DFT results

crystal; observed; functional; remark; result
1L-ZrNCl/Sn(100); -; r²SCAN+rVV10 with HSE06 band edges; this method failed a lab check: a barrier's change between two contacts, against spectra; "n-SBH 0.193 eV; p-SBH 2.688 eV"
F-43m LuNiSb(110) on R-3m RbHoSe2(10-14); -; r²SCAN+rVV10; -; "ideal work of separation (W_sep) 0.76 J/m^2; closest atomic contact across the interface 2.84 Å; dipole-induced potential shift at the interface 0.66 eV"
1L-GaSe/Bi(0001); -; r²SCAN+rVV10 with HSE06 band edges; this method failed a lab check: a barrier's change between two contacts, against spectra; "n-SBH 0.667 eV; p-SBH 2.32 eV"
In0.6875Al0.3125As/ZnTe heterojunction, coherently strained to (110)-oriented InAs; -; HSE06 + SOC; -; "ΔEv (In0.6875Al0.3125As relative to ZnTe) 0.070 eV; calculated energy gap of In0.6875Al0.3125As 0.647 eV; calculated energy gap of ZnTe 1.990 eV"
CuAu(101) on PbO(001) (litharge structure); -; r²SCAN+rVV10 with HSE06 band edges; -; n-SBH 0.91 eV
SrZnO2(001) (Pnma) on a SrGd2O4(100) (Pnma) substrate; -; r²SCAN+rVV10; -; "ideal work of separation (W_sep) 1.31 J/m^2; closest atomic contact across the interface 2.26 Å; dipole-induced potential shift at the interface 1.65 eV"
Pt contact to InGaP2(001); -; r2SCAN; -; interface energy per unit area -1.14 J/m^2
ScVO4(101) (I4_1/amd) on a Ga2AsP(001) (P-4m2) [zincblende (100)] substrate; -; r²SCAN+rVV10; -; "ideal work of separation (W_sep) 0.91 J/m^2; closest atomic contact across the interface 1.94 Å; dipole-induced potential shift at the interface -1.11 eV"
Be on 6H-SiC(0001); -; r²SCAN with HSE06 band edges; this method failed its lab check; "n-SBH 0.36 eV; p-SBH 2.55 eV"
R-3m YOF(0001) on Fm-3m Ir(100); -; r²SCAN+rVV10; this method missed its lab check; "static dielectric constant κ of the film's parent bulk crystal perpendicular to the interface 11.3; bulk high-frequency dielectric constant of the film material along the film normal 3.11"
TeO2(100) (P4_12_12) on an AlF3(01-12) (R-3c) substrate; -; r²SCAN+rVV10; -; "ideal work of separation (W_sep) 0.41 J/m^2; closest atomic contact across the interface 1.84 Å; dipole-induced potential shift at the interface -1.83 eV"
IrSi contact to GaN(000-1); -; r2SCAN; -; interface energy per unit area 0.93 J/m^2
Au(001) on Sr-ended SrZrO3(101) (orthorhombic perovskite structure); -; r²SCAN+rVV10 with HSE06 band edges; -; n-SBH 2.59 eV
NiGe contact to Cd2SeTe(110); -; r²SCAN with HSE06 band edges; "this method failed a lab check: a barrier's change between two contacts on one III–V crystal; this method failed a lab check: a barrier's change between two nitrides or other such compounds on Si or Ge"; "n-SBH 0.01 eV; p-SBH 1.09 eV"
LaCu2 contact to InP(110); -; r2SCAN; -; interface energy per unit area -1.31 J/m^2
Co(0001) on TiO2(110) (brookite structure); -; r²SCAN+rVV10 with HSE06 band edges; -; n-SBH 0.44 eV
Cr(100) (Im-3m)/GaN(100) (F-43m) interface; Cr on GaN: Schottky barrier for electrons 0.39 eV (film, as-grown surface); r²SCAN+rVV10 with HSE06 band edges; this method failed a lab check: a barrier's change between two metals on one substrate; "n-SBH 0.98 eV; p-SBH 2.03 eV"
FePd on amorphous ZrO2; -; r2SCAN; "a learned potential made the glass; this method failed a lab check: effective work function on HfO₂"; effective work function of the metal on the dielectric 4.593 eV
bilayer with In2Se3-oct on top of SbI3; -; HSE06 with r²SCAN's spin-orbit shift; -; "calculated energy gap of SbI3 2.416 eV; calculated energy gap of In2Se3-oct 1.504 eV"
ErH2 contact to CdZnTe2(110); -; r²SCAN with HSE06 band edges; "this method failed its lab check; 4f levels left out"; "n-SBH 0.25 eV; p-SBH 1.23 eV"
CdSnAs2(100) (I-42d)/CuAlTe2(001) (I-42d), fit 2; -; r²SCAN+rVV10; not checked against measurements; "ΔEv (CdSnAs2 relative to CuAlTe2) -0.52 eV; ΔEc (CdSnAs2 relative to CuAlTe2) -2.08 eV"
I4/mmm Th2N2Te(101) on Amm2 La4O4Se3(100); -; r²SCAN+rVV10 with HSE06 band edges; -; "ΔEv (Th2N2Te relative to La4O4Se3) 1.21 eV; ΔEc (Th2N2Te relative to La4O4Se3) 1.03 eV"
CaHf0.5Sn0.5O3/LaGaO3 heterojunction, coherently strained to (001)-oriented SrTiO3; -; a dielectric-dependent hybrid + SOC; this method failed a lab check: barrier for electrons; ΔEc (LaGaO3 relative to CaHf0.5Sn0.5O3) -0.685 eV
ZrH contact to α-Ga2O3(0001); -; r2SCAN; -; interface energy per unit area -4.68 J/m^2
La2SiO5(010) (P2_1/c)/Li2ZrF6(10-11) (P-31m); -; r²SCAN+rVV10 with HSE06 band edges; -; "ΔEv (La2SiO5 relative to Li2ZrF6) 3.86 eV; ΔEc (La2SiO5 relative to Li2ZrF6) 1.11 eV"
Ni3Si contact to Si(001), with Ba segregated at the interface; -; r²SCAN with HSE06 band edges; this method failed its lab check; "n-SBH 0.40 eV; p-SBH 0.72 eV"
1L-WSe2 channel with an amorphous B0.6Sm0.4O1.5 dielectric; -; r2SCAN; "a learned potential made the glass; this method failed its lab check"; "insulator density 4.442 g/cm³; ion-clamped dielectric constant of the insulator 2.885"
GaN channel with an amorphous Al0.6P0.4O1.38N0.35 dielectric; -; r²SCAN with hybrid band edges; a learned potential made the glass; ΔEv (GaN relative to Al0.6P0.4O1.38N0.35) 0.806 eV
In contact to Ga2AsP(001); -; r²SCAN with HSE06 band edges; "this method failed a lab check: a barrier's change between two contacts on one III–V crystal; this method failed a lab check: a barrier's change between two nitrides or other such compounds on Si or Ge"; "n-SBH 1.33 eV; p-SBH 0.47 eV"
PbTiO3/KNbO3 heterojunction, coherently strained to (001)-oriented KNbO3; -; a dielectric-dependent hybrid + SOC; this method failed a lab check: barrier for electrons; ΔEc (KNbO3 relative to PbTiO3) -0.469 eV
VGe2 contact to GaN(000-1); -; r²SCAN with HSE06 band edges; this method failed its lab check; "n-SBH 0.79 eV; p-SBH 2.36 eV"
La-terminated La2SiO5(010) (X1 oxyorthosilicate structure) with a NiAl(110) overlayer; -; r²SCAN+rVV10; this method failed its lab check; "separation work 1.03 J/m^2; adhesion energy Wad (capped at twice the metal's surface energy) 1.03 J/m^2; contact angle 119 deg"